Computed values

Dilute F_{N} in B1 zirconium mononitride was studied in DFT-r2SCAN (remark: with a chemical potential of -3.43 eV for the replaced atom), where its heat of solution from its element equals -3.29 eV.

Within DFT-r2SCAN, a dilute Al solute in Y3NiIr2In3 [P-62m] (remark: it replaces In; with a chemical potential of -0.73 eV for the replaced atom) is found to have a heat of solution from its element of -0.95 eV.

Within DFT-r2SCAN, dilute-limit Si incorporation in L21 AlCo2Fe (remark: it replaces Al; with a chemical potential of -1.12 eV for the replaced atom) is found to have a heat of solution from its element of -1.51 eV.

Within DFT-r2SCAN, dilute-limit In incorporation in antiperovskite CSc3Sn (remark: it replaces Sn; with a chemical potential of -2.75 eV for the replaced atom) is found to have a heat of solution from its element of -2.47 eV.

Dilute-limit La incorporation in Nb3Te4 [P6_3/m] was studied in r2SCAN+rVV10 (remark: it replaces Nb; with a chemical potential of -0.65 eV for the replaced atom), where its heat of solution from its element equals -1.34 eV.

Dilute-limit As incorporation in dizirconium silicide [I4/mcm] was studied in DFT-r2SCAN (remark: it replaces Si; with a chemical potential of -2.48 eV for the replaced atom), where its heat of solution from its element equals -3.26 eV.

Within r2SCAN+rVV10, dilute-limit Ta incorporation in 3R-niobium diselenide [R3m] (remark: it replaces Nb; with a chemical potential of -2.66 eV for the replaced atom) is found to have a heat of solution from its element of -2.47 eV.

Within DFT-r2SCAN, a dilute Si solute in Y2Ir2O7 [Fd-3m] (remark: it replaces Ir; with a chemical potential of -0.79 eV for the replaced atom) is found to have a heat of solution from its element of -5.96 eV.